Computed values

## CdMgTe5Zn3 (Imm2), (100) face, film 8.8 angstroms in thickness
r2SCAN meta-GGA results
surface energy σ: 0.31 J m⁻²

## Nb10Ta (C2/m), (001) face, film 14.1 angstroms in thickness
HSE06 hybrid DFT results
density of states N(E) averaged over approximately E_F ± 0.2 eV: 0.864 states/eV per atom

## ScSe8Zr4 (R-3m), neutral vacancy on the Se sublattice (4-fold site), 26-atom simulation cell, with respect to the elemental phases
r2SCAN meta-GGA results
E_form: 4.02 eV

## AgCl3Rb (C2/c)
SevenNet-l3i5 (machine-learned potential) results
remark: doubtful: it relaxed to a cell whose proportions differ from the given one's by over 8%
Hill shear modulus: 7.01 GPa
VRH-averaged elastic modulus E: 17.50 GPa
highest zone-center phonon frequency of the computed cell: 286.6 1/cm
polycrystalline Poisson's ratio ν (Hill average): 0.249
polycrystalline longitudinal elastic wave velocity v_l: 2.697 km/s
transverse acoustic velocity v_T in polycrystalline form: 1.559 km/s

## Ta4W, slab cut parallel to the (100) plane, slab thickness ca. 7 Å, Miller indices {210} in the underlying cubic lattice, Mo substitution at the outermost Ta positions
rMS-RPBEl results
density of states N(E) averaged over approximately E_F ± 0.2 eV: 0.929 states/eV per atom

## CdS2Se3Zn4 (R3m), (11-20) face, film 6.0 angstroms in thickness
r2SCAN meta-GGA results
surface energy σ: 0.46 J m⁻²

## MgN5Ti4 (Immm), (010) face, film 4.2 angstroms in thickness
HSE06 hybrid DFT results
calculated VBM–CBM gap: 0.00 eV

## Ni2P2O7 (C2/m), (110) surface, 5.0 Å film
PBEsol+SOC results
remark: not the ground state
magnetization M: 0.36 μ_B/atom

## FeTi2Si2 (C2/m), (010) surface, 7.5 Å film
HSE06 hybrid DFT results
electron work function: 4.24 eV

## CeNiAl4 (Cmcm)
DFT (PBEsol) results
E_form: -0.52 eV per atom

## CoGa3Ti2 (P63/mmc)
r²SCAN+rVV10 results
calculated VBM–CBM gap: 0.00 eV

## Ge2NSc4 (I4/mmm), C atom occupying a N lattice site, on 1 of 5 sublattice sites
r²SCAN+SOC results
remark: doubtful: it includes the strain energy of another functional's geometry
substitution energy E_sub: 2.19 eV

## MoNb2W2 (Fmm2), (010) face, film 9.0 angstroms in thickness
r2SCAN meta-GGA results
surface energy σ: 2.89 J m⁻²

## C3NH5Br (P-1), atomically thin sheet, number of layers: 2
r²SCAN+rVV10 results
electron affinity: 2.90 eV

## Lu5Rh3 (P63/mcm), neutral vacancy on the Lu sublattice (8-fold site), Rh-rich limit, 32-atom supercell
HSE06 hybrid DFT results
remark: doubtful: it includes the strain energy of another functional's geometry
E_form: 0.03 eV

## La2NiPdSb2 (P-6m2)
PET-OMat-S (machine-learned potential) results
remark: without LO-TO splitting
highest phonon wavenumber at q = 0 (without LO–TO splitting): 199 1/cm